DFT results

MnP in No. 194 | AM05 (remark: doubtful: it relaxed to a cell whose proportions differ from the given one's by over 8%) | magnetic moment 0.5 μB per atom; vs experiment: MnP (Pnma): saturation moment per atom = 0.6 μB (low-temperature saturation value)
ZrHfN$_2$ in No. 123 | RPBE (remark: doubtful: it includes the strain energy of another functional's geometry) | E$_f$ -1.5 eV atom⁻¹